{"formula": "monoclinic ZrO2", "case": "point defect C_i, net magnetization 1 μB (q = -1), 0 μB (q = -2), metastable geometry for q = -1", "xc": "DD-r2SCAN", "remark": "one charge is never the lowest (negative U); such values missed their lab check", "vertical emission energy for radiative electron capture at charge state -1 [eV]": 1.23, "vertical electron photoionization energy of the defect in charge state -2 [eV]": 3.47}
{"formula": "bixbyite In2O3", "sg": "Ia-3", "case": "Ir on In's site, on the In site with 6 O neighbours at a mean 2.18 Å, net spin 3 μB at charge +3 and 2 μB at charge +2", "xc": "HSE06", "remark": "such values missed their lab check", "emission FWHM at 0 K for electron capture in charge state +3 [eV]": 0.40}
{"formula": "Ru self-diffusion along the coincidence interface of Ru(0001) with Al-terminated α-Al2O3(0001)", "case": "matched at 3:1 surface cells, rotated by 30°, Al2O3 strained by -1.6% and -1.6%", "xc": "PBEsol", "remark": "the same calculation in r2SCAN missed its lab check; an idealized interface; not relaxed in its magnetic state; the cell's two interfaces act on each other across the thin layer", "v_Ru migration energy, [2-1-10] direction [eV]": 2.40, "v_Ru migration energy, [01-10] direction [eV]": 2.40}
{"formula": "Si", "sg": "#227", "case": "interstitial S at the perfect 60° dislocation, Burgers vector 1/2⟨110⟩, line along ⟨110⟩, glide plane (111), core structure: glide set, with a 5/7 ring and its core atoms paired along the line, one defect per 15.4 Å of line", "xc": "HSE06 on r2SCAN geometries", "remark": "the same calculation in r2SCAN missed its lab check", "defect–dislocation interaction energy, attraction counted as positive, Fermi energy 0.23 eV above the valence band edge [eV]": 2.67, "defect–dislocation interaction energy, attraction counted as positive, Fermi energy 0.73 eV above the valence band edge [eV]": 2.67}